Simulation summary

Q: What does PBEsol ΔSCF on r2SCAN+rVV10 geometries give for a surface Ti atom (bonded to 6 Si, and to O of the adsorbate; 0.1 Å below the adsorbate-free surface's top heavy atom) beside reacted Mo(CO)6 (split into C6MoO5 (on Si and Ti) and O (on Si and Ti)) on clean C54-TiSi$_{2}$(001) (adsorption density 0.64 nm⁻²) (remark: its lab check passed, but had no case like this; the thin slab distorts; the surface is metastable, as it has a lower form; its calibration, in a metal, may not carry over; other products may be lower)?
A: The core-level Ti 2p3/2 binding energy (from the Fermi level, calibrated to one measured line) is 453.78 eV.

Q: What does r2SCAN ΔSCF on r2SCAN+rVV10 geometries give for a Ti atom (in Cl3Ti; bonded to 3 Cl, and to 2 O of the surface) of the adsorbed product of the step TiCl4 → TiCl3* + Cl* on adsorbate-free β-Ga$_{2}$O$_{3}$(010) (adsorption density 0.73 nm⁻²) (remark: its lab check passed, but had no case like this; the surface is metastable, as it has a lower form; its calibration, in a metal, may not carry over; the product may have lower forms; less sure, as electrons probably drifted into a level that the hole pulls down; less sure for a transition metal in a compound)?
A: The core-level Ti 2p3/2 binding energy (from the vacuum level of the adsorbate-free surface, calibrated to one measured line) is 463.72 eV.

Q: What does RPBE ΔSCF on r2SCAN+rVV10 geometries give for a surface Ti atom (bonded to 9 Ti, and to C of the adsorbate; level with the adsorbate-free surface's top heavy atom) beside reacted SiMe3(NMe2) (split into C5H14NSi (on Ti) and H (on Ti)) on adsorbate-free Ti (0001) facet (adsorption density 0.84 nm⁻²) (remark: its lab check passed, but had no case like this; other products may be lower)?
A: The core-level Ti 2p3/2 binding energy (from the Fermi level, calibrated to one measured line) is 453.69 eV and the core-level Ti 2p3/2 binding-energy shift (relative to the substrate's own line) is -0.05 eV.

Q: What does r2SCAN ΔSCF give for a Ti atom (bonded to 5 N at 1.97 to 2.12 Å and 1 F at 2.37 Å; bonded to the added F; 2.2 Å into the electrode from the electrode's outer plane) at interstitial F (2.3 Å into the electrode from the electrode's outer plane) in a stack of TiN(001)/monoclinic HfO$_{2}$(010)/TiN(001) capacitor (remark: atoms' shifts narrowly missed their lab check; one small model of the interface; the stack has a lower, rebuilt form; includes a wider rearrangement of the stack; atoms move off their sites)?
A: The core-level Ti 2p3/2 binding energy (from the Fermi level, calibrated to one measured line) is 454.77 eV and the core-level Ti 2p binding-energy shift (relative to the mean line inside the electrode without the defect) is -0.32 eV.